DFT results

| crystal | case | method | remark | Bader charge state (average net charge) of newly added Cl attached to 1 Ga [e] | mean Cl-Ga bond distance for added Cl coordinated to 1 Ga [Å] |
|---|---|---|---|---|---|
| slab of GaN(0001) passivated with NH2 on ¾ of its uppermost Ga atoms and NH3 on the remaining ¼, after one-for-one replacement of NH2 by Cl to a coverage of 5.7 Cl/nm² | simulation cell with a 1.05 nm² cross-section parallel to the surface | r2SCAN+rVV10 | the polar slab has an unscreened field | -0.64 | 2.217 |